DFT results

Crystal; Case; Functional; Remark; Result
amorphous In-Ga-Zn-O (In:Ga:Zn = 3:1:2); O atom (neighbours Zn at 1.87 Å (which has 4 O), Ga at 1.97 Å (5 O), In at 2.13 Å (6 O), In at 2.34 Å (7 O)), quenched sample no. 6, free of defects, convolved with a 1 eV broadening function, energies calibrated on the observed peak of ZnO; r2SCAN with a full core hole; "such values missed their lab check; a learned potential made the glass"; "onset of the O K-edge absorption (where the cross-section reaches 0.25 Mb) 532.28 eV; centroid of the O K-edge absorption (over 528 to 548 eV) 539.05 eV; peak energy of the O K-edge absorption (1st of 2 peaks) 534.2 eV; peak energy of the O K-edge absorption (2nd of 2 peaks) 544.0 eV"
gallium zinc oxide (amorphous, 1 Ga per 2 Zn); hydroxyl's O at interstitial H (charge +1); r2SCAN with a full core hole; "such values missed their lab check; a learned potential made the glass; most sites include a lasting rearrangement of the glass"; "onset of the O K-edge absorption (where the cross-section reaches 0.25 Mb, with 1 eV broadening, calibrated to ZnO's measured peak, mean over the 3 sites where it's bonded to 2 Zn) 533.43 eV; onset of the O K-edge absorption (where the cross-section reaches 0.25 Mb, with 1 eV broadening, calibrated to ZnO's measured peak, mean over the 9 sites where it's bonded to 3 Zn) 533.76 eV; centroid of the O K-edge absorption (over 528 to 548 eV, with 1 eV broadening, calibrated to ZnO's measured peak, mean over 27 sites) 539.48 eV; centroid of the O K-edge absorption (over 528 to 548 eV, with 1 eV broadening, calibrated to ZnO's measured peak, lowest of 27 sites) 538.66 eV; centroid of the O K-edge absorption (over 528 to 548 eV, with 1 eV broadening, calibrated to ZnO's measured peak, highest of 27 sites) 540.01 eV; scatter (1σ) of the centroid of the O K-edge absorption (over 27 sites) 0.29 eV"
amorphous In-Ga-Zn oxide (In:Ga:Zn = 1:3:2); hydroxyl's O at interstitial H (charge +1); r2SCAN with a full core hole; "such values missed their lab check; a learned potential made the glass; some sites include a lasting rearrangement of the glass"; "onset of the O K-edge absorption (where the cross-section reaches 0.25 Mb, with 1 eV broadening, calibrated to ZnO's measured peak, mean over 35 sites) 533.67 eV; onset of the O K-edge absorption (where the cross-section reaches 0.25 Mb, with 1 eV broadening, calibrated to ZnO's measured peak, lowest of 35 sites) 532.75 eV; onset of the O K-edge absorption (where the cross-section reaches 0.25 Mb, with 1 eV broadening, calibrated to ZnO's measured peak, highest of 35 sites) 534.44 eV; scatter (1σ) of the onset of the O K-edge absorption (over 35 sites) 0.41 eV; onset of the O K-edge absorption (where the cross-section reaches 0.25 Mb, with 1 eV broadening, calibrated to ZnO's measured peak, mean over the 3 sites where it's bonded to 2 Ga) 534.10 eV; onset of the O K-edge absorption (where the cross-section reaches 0.25 Mb, with 1 eV broadening, calibrated to ZnO's measured peak, mean over the 5 sites where it's bonded to 1 Ga and 1 Zn) 533.85 eV"
amorphous In-Ga-Zn-O (In:Ga:Zn = 1:3:6); "O atom (of a hydroxyl; neighbours Zn at 2.05 Å (which has 4 O), Zn at 2.06 Å (4 O), Zn at 2.09 Å (4 O); H at 1.005 Å; 1.0 Å from the defect) at interstitial H (charge +1; as a hydroxyl; nearest metals Zn at 2.3 Å, Zn at 2.4 Å, Zn at 2.8 Å, Zn at 2.9 Å and In at 2.9 Å), spectrum broadened by 1 eV, photon energies calibrated using the experimental ZnO peak"; r2SCAN with half a core hole; "such values missed their lab check; a learned potential made the glass"; "onset of the O K-edge absorption (where the cross-section reaches 0.25 Mb) 533.60 eV; centroid of the O K-edge absorption (over 528 to 548 eV) 540.16 eV; peak energy of the O K-edge absorption (1st of 3 peaks) 537.0 eV; peak energy of the O K-edge absorption (2nd of 3 peaks) 540.2 eV; peak energy of the O K-edge absorption (3rd of 3 peaks) 545.7 eV"
gallium zinc oxide (amorphous, 1 Ga per 5 Zn); O atom (neighbours Ga at 1.80 Å (which has 4 O), Ga at 1.82 Å (4 O), Zn at 1.96 Å (4 O)), quenched sample no. 1, free of defects, convolved with a 1 eV broadening function, energies calibrated on the observed peak of ZnO; r2SCAN with half a core hole; "such values missed their lab check; a learned potential made the glass"; "onset of the O K-edge absorption (where the cross-section reaches 0.25 Mb) 532.94 eV; centroid of the O K-edge absorption (over 528 to 548 eV) 539.26 eV; peak energy of the O K-edge absorption (1st of 2 peaks) 535.8 eV; peak energy of the O K-edge absorption (2nd of 2 peaks) 537.7 eV"
indium gallium oxide (amorphous, 2 In per 1 Ga); O atom (neighbours In at 2.10 Å (which has 6 O), In at 2.12 Å (5 O), In at 2.21 Å (6 O), Ga at 2.29 Å (5 O)), quenched sample no. 5, free of defects, convolved with a 1 eV broadening function, energies calibrated on the observed peak of ZnO; r2SCAN with half a core hole; "such values missed their lab check; a learned potential made the glass"; "onset of the O K-edge absorption (where the cross-section reaches 0.25 Mb) 531.39 eV; centroid of the O K-edge absorption (over 528 to 548 eV) 538.78 eV; peak energy of the O K-edge absorption (1st of 4 peaks) 533.7 eV; peak energy of the O K-edge absorption (2nd of 4 peaks) 536.3 eV; peak energy of the O K-edge absorption (3rd of 4 peaks) 539.5 eV; peak energy of the O K-edge absorption (4th of 4 peaks) 547.4 eV"
amorphous In-Ga oxide (In:Ga = 3:1); O atom (neighbours In at 2.06 Å (which has 5 O), In at 2.14 Å (5 O), In at 2.14 Å (5 O)), defect-free, quenched sample 8, 1 eV broadening, energy scale calibrated to ZnO's measured peak; r2SCAN with a full core hole; "such values missed their lab check; a learned potential made the glass"; "onset of the O K-edge absorption (where the cross-section reaches 0.25 Mb) 531.10 eV; centroid of the O K-edge absorption (over 528 to 548 eV) 538.41 eV; peak energy of the O K-edge absorption (1st of 5 peaks) 532.6 eV; peak energy of the O K-edge absorption (2nd of 5 peaks) 535.9 eV; peak energy of the O K-edge absorption (3rd of 5 peaks) 538.3 eV; peak energy of the O K-edge absorption (4th of 5 peaks) 544.1 eV"
amorphous In-Zn oxide (In:Zn = 1:5); "O atom (neighbours Zn at 1.89 Å (which has 4 O), Zn at 1.95 Å (4 O), Zn at 1.97 Å (4 O), Zn at 2.07 Å (4 O); 3.86 Å from the defect) at an O vacancy (charge 0; the missing O was bonded to 2 In and 2 Zn; nearest metals In at 1.5 Å, Zn at 2.0 Å, In at 2.5 Å, Zn at 2.5 Å and Zn at 3.3 Å), 1 eV broadening, energy scale calibrated to ZnO's measured peak"; LAK with a full core hole on r2SCAN geometries; "such values missed their lab check; a learned potential made the glass; includes a lasting rearrangement of the glass"; "onset of the O K-edge absorption (where the cross-section reaches 0.25 Mb) 531.96 eV; centroid of the O K-edge absorption (over 528 to 548 eV) 538.56 eV; peak energy of the O K-edge absorption (1st of 2 peaks) 535.8 eV; peak energy of the O K-edge absorption (2nd of 2 peaks) 541.9 eV"